Computed values

| Formula | Case | Method | Remark | E<sub>B</sub>(Al 2p3/2) − E<sub>B</sub>(substrate Al 2p3/2) [eV] |
|---|---|---|---|---|
| amorphous Al2O3 with 7.2 OH per nm² | surface Al atom (bonded to 5 O, and to S of the adsorbate; 2.0 Å below the adsorbate-free surface's top heavy atom) beside intact adsorbed MeSH, coverage 0.90 per nm² | PBEsol ΔSCF on r2SCAN+rVV10 geometries | its lab check passed, but had no case like this; one small patch, and a learned potential made the glass; the surface is metastable, as it has a lower form | 0.59 |